wurtzite Ga0.75Sc0.25N with O on 12.5% of the anion sites and compensating vacancies on 4.17% of the cation sites, stress-free, one quasi-random Ga34Sc12N42O6 cell | r²SCAN+rVV10 | mean Bader net atomic charge on gallium: 1.68 e | mean Bader net atomic charge on scandium: 1.91 e | mean Bader net atomic charge on nitrogen: -1.71 e | mean Bader net atomic charge on oxygen: -1.36 e
layered hexagonal GaN alloyed with Yb (4.17% of the cation sublattice), flat layers imposed, stress-free, one quasi-random Ga46Yb2N48 cell | r²SCAN+rVV10 | mean Bader net atomic charge on gallium: 1.70 e | mean Bader net atomic charge on ytterbium: 1.94 e | mean Bader net atomic charge on nitrogen: -1.71 e
wurtzite GaN with Ca on 16.7% of the cation sites and Sn on 16.7% of the cation sites, stress-free, one quasi-random Ga32Ca8Sn8N48 cell | r²SCAN+rVV10 | mean Bader net atomic charge on gallium: 1.64 e | mean Bader net atomic charge on calcium: 1.45 e | mean Bader net atomic charge on tin: 2.00 e | mean Bader net atomic charge on nitrogen: -1.67 e
layered hexagonal phase of GaN with hafnium on 18.8% of the cation sites and a compensating cation-vacancy concentration of 6.25% of those sites, constrained to stay flat, stress-free, one quasi-random Ga36Hf9N48 cell | r²SCAN+rVV10 | mean Bader net atomic charge on gallium: 1.69 e | mean Bader net atomic charge on hafnium: 2.37 e | mean Bader net atomic charge on nitrogen: -1.71 e
amorphous Ga2O3 | r2SCAN (remark: a learned potential made the glass) | mean q_Bader(Ga): 1.98 e | mean q_Bader(O): -1.32 e
(Sr, Ge)-codoped w-GaN with Sr on 25% and Ge on 25% of cation sites, stress-free, one quasi-random Ga24Sr12Ge12N48 cell | r²SCAN+rVV10 | mean Bader net atomic charge on gallium: 1.62 e | mean Bader net atomic charge on strontium: 1.46 e | mean Bader net atomic charge on germanium: 1.99 e | mean Bader net atomic charge on nitrogen: -1.67 e
vacancy-compensated Ca-doped wurtzite GaN (Ca on 6.25% of cation sites, vacancies on 2.08% of N sites), stress-free, one quasi-random Ga45Ca3N47 cell | r²SCAN+rVV10 | mean Bader net atomic charge on gallium: 1.65 e | mean Bader net atomic charge on calcium: 1.45 e | mean Bader net atomic charge on nitrogen: -1.67 e
lanthanum-doped wurtzite GaN (33.3% of cation sites), stress-free, one quasi-random Ga32La16N48 cell | r²SCAN+rVV10 | mean Bader net atomic charge on gallium: 1.59 e | mean Bader net atomic charge on lanthanum: 1.83 e | mean Bader net atomic charge on nitrogen: -1.67 e